DFT results

| Compound | Symmetry | System | measured | Method | Remark | Result |
|---|---|---|---|---|---|---|
| K3Cl2I(11-20) | P-3m1 | 4.6 Å thin film | - | HLE16 | - | electron affinity χ 1.63 eV |
| CsVP2S7 | C2 | Vac(S)[0] defect (site 2 of 4), supercell size: 33 atoms | - | GW (G₀W₀@r2SCAN) | - | computed largest Eg near the Fermi energy 1.760 eV; computed HOMO-LUMO energy gap ΔEHL 1.760 eV |
| CaPtAl4 | P2_1/m | In(Al) defect (4-fold site), substituted fraction x = 1/16 | - | BLYP | - | D(E) averaged from about 0.4 eV below to about 0.4 eV above EF 0.331 states/eV per atom |
| Cd3SSe2 | P6_3mc | Cd(i)[0] defect, supercell size: 48 atoms | - | r2SCAN0 | doubtful: the run may have ended in a false, metastable or unconverged electronic or spin state | computed largest Eg near the Fermi energy 0.536 eV; computed HOMO-LUMO energy gap ΔEHL 0.000 eV; total spin magnetic moment of the cell 0.500 μ_B; largest on-site spin moment 0.130 μ_B |
| MnO | R-3m | (0001) biaxial strain, ε∥ = -3.6% | unstrained MnO (AF rB1 (rhombohedrally distorted B1), R-3m): ordered moment 4.45 μB (for Mn) | LDA | - | largest on-site spin moment 4.531 μ_B |
| Sr2CoAuN | P4/mmm | Fe(Au) defect, substituted fraction x = 1/6 | - | HSE12 | - | total spin magnetic moment of the cell 4.486 μ_B; largest on-site spin moment 3.196 μ_B |
| Ag3Au3Cu | Imm2 | - | - | r2SCAN | - | average distance from Au to its 12 nearest neighbors 2.874 angstrom |
| YPd6Ga4 | P-6m2 | Cd(Ga) defect (9-fold site), substituted fraction x = 1/12 | - | HISS | - | D(E) averaged from about 0.4 eV below to about 0.4 eV above EF 0.314 states/eV per atom |